At the SevenNet-0 (machine-learned potential) level, Cu4Zn2Si2S6TeSe [Pm, no. 6] shows a shear modulus (Hill average) of 21.39 GPa, a Young's modulus (Hill average) of 57.82 GPa, a highest zone-centre vibration of the computed cell of 435.6 cm⁻¹, an energy of mixing from Cu2ZnSiS3Te and Cu2ZnSiS3Se in the Cc structure of 1.171 meV/atom, a Poisson's ratio (Hill average) of 0.352 and a longitudinal speed of sound in a polycrystal of 4.604 km/s.